We ran GGA-PBEsol on orthorhombic KScTi2O6 (No. 25) and found that its harmonic average of the effective mass of holes over crystal directions is 2.215 m₀.